Calculated properties

formula, symmetry, case, method, remark, result
hydrogen transfer from adsorbed SiH3Br to the Si-terminated HfSi(210) surface (b < c < a setting) to form adsorbed SiH2Br, -, -, harmonic transition-state theory on rev-vdW-DF2, this method missed its lab check on barriers; it probably has a faster way to split, "log10 k_fwd (s⁻¹) at 200 °C 10.0; log10 k_fwd (s⁻¹) at 300 °C 10.6; log10 k_fwd (s⁻¹) at 400 °C 11.0; lg(k_rev/s⁻¹) at 300 °C, site-normalised, unit coverages 10.3; log10 of the reactive sticking coefficient at 300 °C 0.0"
CH3NCH adsorbed on Si-terminated IrSi(011) (axes b < a < c) precovered with 7.6 Si per nm², -, 1.57 nm² of surface per periodic cell, RPBE//rev-vdW-DF2, the same calculation in rev-vdW-DF2 missed its lab check on clean surfaces, "formation energy E_f with respect to gaseous CH4, NH3 and H2 1.80 eV; change in adsorption energy relative to the clean surface (positive = weaker binding) -0.62 eV"
polar Pca2₁ HfO2 containing Sc on 12.5% of cation sites together with compensating O-site vacancies on 3.12% of O sites, -, "Hf28Sc4O62 SQS (one configuration), (001) film strained biaxially by +2%, collective polarization reversal, o-t-o path", r2SCAN meta-GGA, not checked against measurements; the tetragonal structure is distorted, E_reversed − E_initial (dopants fixed in place) 37.8 meV per formula unit; P_s = ΔP/2 along the c axis 40.9 μC/cm2
hexagonal La2O3, P-3m1, "N on O's site next to N on O's site, charge -1, spin 1/2, on the O site with 6 La at a mean 2.73 Å and the O site with 4 La at a mean 2.39 Å, about Cs symmetry, nucleus: La with 6 O at 2.37 to 2.76 Å and 1 N at 2.75 Å, 2.75 Å from the atom with the most spin", DD-PBE0 on HSE06 geometries, this charge is never the stable one; the isotropic part lacks core polarization, isotropic part of the ¹³⁹La hyperfine tensor -20.0 MHz; lanthanum-139 axial hyperfine parameter b (with A∥ = a + 2b) -2.19 MHz
"thermal ALD of TaN on N-terminated ε-TaN(10-11) from TaI5, then NH3, then H2", -, "doses: 10 Pa for 2 s then 100 Pa for 10 s then 100 Pa for 10 s, with 5 s purges", a mean-field microkinetic model on optB88-vdW//rev-vdW-DF2 (worse than guessing on published processes), "this model missed its lab check; the model lacks some of a nitride's states, so a lack of growth may be false; a dose's limit may be the assumed depth at some temperatures; near this end, the deposit is partly or wholly a higher nitride", "lower bound of the atomic layer deposition temperature window, scanned over 50–400 °C 350 °C"
"a Si dangling bond (backed by one Ge, one O and one Si) near the interface of HfO2/SiO2 on Si0.75Ge0.25(001) strained to Si", -, "0.6 Å into the Si0.75Ge0.25 from interface 1, the upper (001) face of Si0.75Ge0.25 against SiO2, total charge -1, reaction: Si-H + H in a bond of the channel → bare Si + H2", HSE06 hybrid DFT, "one path at one site in one model; the bonds that change differ from those named; only one step of a longer route, starting from an intermediate; this method missed its lab check", "E_a,fwd 1.24 eV; reverse barrier 0.82 eV; reaction energy 0.42 eV"
gaseous Pt(NH2)(acac)⁺, -, "doublet, cation of: (acetylacetonato)(amido)platinum", ωB97X-D3(BJ), -, d(Pt–N) 1.903 Å; shortest central atom–ligand distance d(Pt–O) 1.929 Å; longest Pt–O distance from the central atom to a ligand 1.949 Å; θ_min(N–Pt–O) 87 degrees; largest N–Pt–O bond angle 177 degrees; ∠O–Pt–O 97 degrees
"α-In2Se3-type monolayer Ga2SSe2 (S-Ga-Se-Ga-Se, bottom to top)", -, "homogeneous switching at fixed cell, polar state with the fourfold cation beneath", HSE06 on r²SCAN+rVV10 geometries, not checked against measurements; not at this method's own saddle, ΔE_sw from the polar form 76.75 meV per 5-atom cell